Calculated properties

Formula, Space group, System, Theory, Remark, Result
the reaction N2O* → N2* + O* on Ir(111) precovered with 1.9 (EtCp) per nm², -, 1.61 nm² cell, optB88-vdW//rev-vdW-DF2, the same calculation in rev-vdW-DF2 missed its lab check on clean surfaces' barriers; no saddle was found on the path; the clean surface's cell may differ in width, "ΔE_max of the proposed path (covered − clean surface, gas-phase reference) -0.33 eV"
the aqueous cleavage of the Ga-Sb bond of GaCl2(H2O)-SbH2 (a cluster model of GaSb) by H3PO4, -, "3 further explicit waters, etchant at 1 mol/L, a path on which the metal first binds the new group", ωB97M-V/SMD//B3LYP-D4, "this method missed its lab check; the metal has fewer neighbors than in many solids, so may react far more easily than its film; the metal may hold too few waters; ωB97M-V's barriers on metals are below measured ones", "activation free energy at 25 °C (largest rise from the reactants or any earlier minimum) 84.4 kJ mol⁻¹; log₁₀(k_TST/s⁻¹) per bond (25 °C, [etchant] = 1 M) -2.0"
"fluorinated β-Ga₂O₃(010), θ(F) = 11.6 nm⁻²", -, "ligand transfer F* + CH3COCl → Cl* + CH3COF, which hands Cl to a top Ga atom (originally bonded to 3 F and 2 O), surface area of 1.37 nm² per cell", HSE06-D3(BJ)//r2SCAN+rVV10, "not checked against measurements; the ligand ends on another atom; the surface is metastable, as it has a lower form", "overall reaction energy, separated reactants to separated products -0.61 eV"
"SiH2(NHtBu)2 adsorbed on fluorinated bixbyite In2O3(111), with 3.4 bridging F per nm²", -, "molecular adsorption, coverage 0.56 nm⁻²", r2SCAN+rVV10, "at best metastable, as a reacted form is lower in r2SCAN+rVV10", "total Bader charge summed over the adsorbate atoms, net of nuclear charge 0.38 e; vacuum-level change caused by the adsorbate -0.64 eV"
anatase TiO₂(001) with 5.5 HF per nm² adsorbed on the clean surface, -, "removal of one surface atom as TiF4(g), surface area of 1.28 nm² per cell", RPBE//r2SCAN+rVV10, "not checked against measurements; a rebuilt layer, which a real surface needn't reach; an upper bound; the starting surface has a lower form", "removal energy at the easiest site found, with any ligands taken from the surface 0.72 eV"
missing O atom near the SiO₂-on-4H-SiC interface on the polar faces (model 3), -, "2.7 Å deep in amorphous SiO₂ measured from interface 1, SiO₂ on the (0001) Si face of 4H-SiC, site bonded to 2 Si atoms", r2SCAN, one site in one model; a metastable level in HSE06; the same calculation in HSE06 missed its lab check, (+2/+1) charge transition level above the VBM of 4H-SiC 0.67 eV
an adatom of Al on free-standing monolayer 1T-SnS2, -, -, HSE06, "the adatom has sunk in, nearly as a split interstitial; the defect holds the carrier little better than the perfect sheet does; a charge is only barely stable; such values missed their lab check", (+2/+1) level relative to the valence band maximum 0.17 eV; (+2/+1) level's depth below the conduction band minimum 2.35 eV; absolute (+2/+1) transition level (vacuum level = 0) -7.27 eV
α-cristobalite SiO₂(101) surface with 4.9 single silanols/nm², -, "etch step (*O)3SiCl + H2O(g) → (*O)2SiCl(OH) + *OH (H2O breaking the Si-O back bond), simulation cell of 1.63 nm²", rev-vdW-DF2//r2SCAN+rVV10, r2SCAN+rVV10 missed its lab check on barriers; a higher saddle may lie on the way, E_act (adsorbed reactants → TS) 1.70 eV
rutile GeO₂ (P42/mnm) containing 2.2×10²¹ cm⁻³ substitutional Ta on Ge sites (6.25% site fraction), -, "neutral dopants in a periodic supercell, undoped r2SCAN lattice parameters", r2SCAN, not checked against measurements, average relative change in lattice parameter for an unconstrained cell 0.675 %; relative change in lattice parameter c on relaxing the cell 1.144 %; linear strain transverse to c on releasing the cell constraint 0.441 %; (Δa/a)/N_dopant 3.02 Å3; computed strain-induced band-gap shift (dopant lattice strain only) -0.313 eV
Nb, "Im3̄m, cubic", "unsupported 1.82-nm-thick nanosheet with (111) faces, made, thickness of 19 atomic planes", r2SCAN, "this method missed its lab check on elements' work functions; magnetic here, unlike the bulk, perhaps spuriously", work function Φ 3.80 eV
the gas-phase silylation WOF4 + Si2Cl6 → WO(SiCl3)F3 + SiCl3F, -, -, ωB97X-D3(BJ), -, length of the newly formed W–Si bond in the first product 2.56 angstrom; Mayer bond order of the new W-Si bond in the first product 0.85; Hirshfeld charge of W in the first product 0.81 e; length of the newly formed Si–F bond in the second product 1.58 angstrom; Mayer bond order of the new Si-F bond in the second product 1.18; net charge on Si in the second product from Hirshfeld population analysis 0.42 e
clean GaN(101̄0) surface with an adsorbed Mn_3 cluster, -, "best structure from the search, no reaction with the substrate", PBEsol, the same calculation in r2SCAN+rVV10 missed its lab check; the intact adatom is only metastable, "island binding energy per atom with respect to well-separated adatoms (> 0 if bound) 0.26 eV; adatom detachment energy (one atom, final state an isolated adatom) 0.21 eV"
reaction Ru(PhEt)(chd)* → Ru(cyclo[CH2CHCHCHCHCH])(PhEt)* + H* on Ru(10-15) precovered with 11.8 H per nm², -, "1.69 nm² cell, PhEt: ethylbenzene, chd: 1,3-cyclohexadiene", harmonic transition-state theory on rev-vdW-DF2, "this method missed its lab check on clean surfaces' barriers; the barrier may be too low, as DFT didn't follow the whole path; any barrier to entering the layer is left out; may be too fast, as any rise to the separated fragments isn't counted", log10 of the unblocked reaction probability per gas-surface encounter at 300 °C (no blocking by the layer) 0.0
β-Si₃N₄, -, "aluminum replacing silicon paired with a silicon-on-nitrogen antisite, charge +1, spin 1/2, on the N site with 3 Si at a mean 1.73 Å, about C1 symmetry, nucleus: Si with 4 N at 1.71 to 1.76 Å, 4.13 Å from the atom with the most spin", PBEsol on HSE06 geometries, this charge is never the stable one, spin-up minus spin-down electron count in the atom's Voronoi cell 0.009 electrons
interstitial Si near the interface of SiO2 on Si(001) (model 3), -, "depth of 1.0 Å in amorphous SiO₂ from interface 1, 3 O neighbor(s) in charge state +2, 1 H and 3 Si neighbor(s) in charge state 0", HSE06, one site in one model; one charge is only metastable; the defect moves or rebonds away from this site; this method missed its lab check, "(+2/+1) charge transition level above the Si VBM -0.18 eV; energy from the +2/+1 defect level up to the conduction band minimum of silicon 1.31 eV; E(+2/+1) − EV, with EV of amorphous SiO₂ 3.31 eV; trap level (+2/+1) below EC of a-SiO₂ 4.17 eV"
additional B atom in a-Ti₃₇Al₂₇C₃₆, -, "in one cell, at the highest saddle of the easiest endless path, with nearby atoms Al 2.06, Al 2.10, Ti 2.20, Al 2.31 Å away, without zero-point energy", r2SCAN, not checked against measurements; for H in metallic glasses such barriers are mostly above the measured ones; a learned potential made the glass, "effective permeation barrier per atom, relative to α-rhombohedral B 1.56 eV"
pristine tungsten (110) substrate, -, "F atom (bonded to H, and to W of the surface) of intact adsorbed HF, coverage = 0.88/nm2", r2SCAN ΔSCF on r2SCAN+rVV10 geometries, "its lab check passed, but had no case like this; at best metastable, as a reacted form is lower", "binding energy of the F 1s photoemission line (zero at the Fermi level, calibrated using one measured line) 686.20 eV"
gas-phase dissociative ionization e⁻ + La(OH)(OiPr)2 → La(OH)(OiPr) + OiPr⁺ (rearranged) + 2 e⁻, -, -, PBE0-D3(BJ)//ωB97X-D3(BJ), not checked against measurements, thermochemical threshold at 0 K 10.16 eV
gaseous LaCl, -, name: lanthanum monochloride, G0W0@ωB97X-D3(BJ)//ωB97X-D3(BJ), not checked against measurements; a ground state's spin is unsure; spin-contaminated, "binding energy of occupied level 1 counted down from the HOMO, degenerate levels counted once 5.8 eV; binding energy of occupied level 2 counted down from the HOMO, degenerate levels counted once 11.3 eV; binding energy of occupied level 3 counted down from the HOMO, degenerate levels counted once 11.6 eV; binding energy of occupied level 4 counted down from the HOMO, degenerate levels counted once 23.1 eV; binding energy of occupied level 5 counted down from the HOMO, degenerate levels counted once 26.5 eV; binding energy of occupied level 6 counted down from the HOMO, degenerate levels counted once 27.1 eV"
single adatom of Si on a one-layer-thick MoTe₂ sheet, -, -, r2SCAN+rVV10, functionals disagree on its spin, "adatom–Te bond length (shortest) at the lowest-barrier diffusion transition state 2.68 angstrom; height h at the TS of the most favorable hop, above the top atom of the clean surface 2.05 angstrom; q_Bader(TS), lowest-barrier hop 0.23 e; unsigned Hirshfeld spin moment of the adatom in the transition state for the easiest hop 0.88 Bohr magnetons"
monolayer TiOCl₂ in the NbOI₂ structure, -, "in a form with the cell's two metals shifted opposite ways, on its own relaxed lattice", r2SCAN+rVV10, not checked against measurements, E − E_polar -2.12 meV per 8-atom cell
rhombohedral LaAlO₃, -, "strontium replacing lanthanum, total spin moment of 1 μB in the 0 charge state and 0 μB in the -1 charge state", HISS + one-dimensional multiphonon theory with HSE06 coupling, "from an extrapolated curve; other routes probably dominate; near or past the s-wave limit, so it only shows fast capture; such values missed their lab check badly, and real capture can be far faster", "hole trapping cross-section at room temperature, direct multiphonon mechanism, trap charge -1 before capture 2.1e-14 cm²"
SiC, "P6₃mc, hexagonal", "wurtzite phase, under uniaxial tensile stress in the [101̄0] direction", r2SCAN, -, volume strain εV in tension at ε = 15% 12.5 %; volume strain εV in tension at ε = 17.5% 15.0 %; volume strain εV in tension at ε = 20% 17.6 %
γ-InSe (R3m) with P on 3.12% of the Se sites (5.3×10²⁰ cm⁻³), -, "bulk layered crystal, periodic array of neutral dopants, site beside 3 In (in its layer's lower half, along z), at the undoped r2SCAN+rVV10 lattice, site symmetry 3m, no spin-orbit coupling", LAK on r2SCAN+rVV10 geometries, "not checked against measurements; another form is close in energy, and other methods may prefer it", depth of EF below the valence-band edge for rigid undoped-host bands with the same hole count 0.310 eV; N(EF) of the undoped host with rigid bands at the same hole concentration 2.9e+21 per eV per cm³